First-principles data

Q: What does CCSD(T)//ωB97X-D3(BJ) give for the gas-phase dissociative electron attachment e⁻ + RhMeCl2 → RhMeCl + Cl⁻ (remark: not checked against measurements; a ground state's spin is unsure)?
A: The thermochemical onset at 0 K is -0.50 eV.

Q: What does ωB97M-V//ωB97X-D3(BJ) give for the gas-phase dissociative ionization e⁻ + RhCp(PH3) → RhCp + PH3⁺ + 2 e⁻ (remark: not checked against measurements; a ground state's spin is unsure)?
A: The thermochemical onset at 0 K is 11.24 eV.

Q: What does PBE0-D3(BJ)//ωB97X-D3(BJ) give for the gas-phase dissociative electron attachment e⁻ + Cr(acac)2 → Cr(acac)⁻ + acac (acac: acetylacetonato) (remark: not checked against measurements)?
A: The thermochemical onset at 0 K is 4.75 eV.

Q: What does ωB97M-V//ωB97X-D3(BJ) give for the gas-phase dissociative ionization e⁻ + IrCp(CO)2 → Ir(CO)2 + Cp⁺ + 2 e⁻ (remark: not checked against measurements)?
A: The thermochemical onset at 0 K is 12.33 eV.

Q: What does B2GP-PLYP-D3(BJ)//ωB97X-D3(BJ) give for dissociative ionization of gaseous RuH<sub>2</sub>F<sub>2</sub> into RuH<sub>2</sub>F + F⁺ + 2 e⁻ by electron impact (remark: not checked against measurements; a species has a lower, rearranged form)?
A: The thermochemical onset at 0 K is 22.23 eV.

Task: estimate the PBE0-D3(BJ)//ωB97X-D3(BJ) result for the gas-phase ionizing electron–ZrCl<sub>3</sub>(OSiH<sub>3</sub>) collision yielding ZrCl<sub>3</sub> + SiH<sub>3</sub>O⁺ + 2e (fragment ion rearranged) (remark: not checked against measurements).
Answer: thermochemical onset at 0 K 11.83 eV

Q: What does PBE0-D3(BJ)//ωB97X-D3(BJ) give for the reaction CHF<sub>2</sub>OCH<sub>3</sub>(g) + e⁻ → CH<sub>3</sub>OCF<sub>2</sub>(g) + H⁻(g) (parent molecule: difluoromethyl methyl ether) (remark: not checked against measurements)?
A: The thermochemical onset at 0 K is 3.61 eV.

Q: What does ωB97M-V//ωB97X-D3(BJ) give for the gas-phase dissociative electron attachment e⁻ + CoCp → Co + Cp⁻ (remark: not checked against measurements; unsure, as CCSD(T) disagrees)?
A: The thermochemical onset at 0 K is 1.29 eV.

Task: estimate the CCSD(T)//ωB97X-D3(BJ) result for the gas-phase dissociative ionization e⁻ + Te(SiMe3)F → TeF + SiMe3⁺ + 2 e⁻ (remark: not checked against measurements).
Answer: thermochemical onset at 0 K 9.07 eV

Task: estimate the PBE0-D3(BJ)//ωB97X-D3(BJ) result for the gas-phase ion-pair formation e⁻ + Ge2 → Ge⁺ + Ge⁻ + e⁻ (parent molecule: digermanium) (remark: not checked against measurements).
Answer: thermochemical onset at 0 K 9.35 eV

Q: What does B2GP-PLYP-D3(BJ)//ωB97X-D3(BJ) give for the electron-induced cleavage of a free Zr(NH<sub>2</sub>)<sub>3</sub> molecule into neutral Zr(NH<sub>2</sub>)<sub>2</sub>, the NH<sub>2</sub>⁺ fragment ion and 2 outgoing electrons (remark: not checked against measurements; a ground state's spin is unsure)?
A: The thermochemical onset at 0 K is 15.64 eV.

Task: estimate the PBE0-D3(BJ)//ωB97X-D3(BJ) result for the gas-phase electron-impact dissociative ionization RuO<sub>2</sub>H<sub>2</sub> + e⁻ → RuO<sub>2</sub>H⁺ (rearranged) + H + 2e⁻ (remark: not checked against measurements).
Answer: thermochemical onset at 0 K 11.67 eV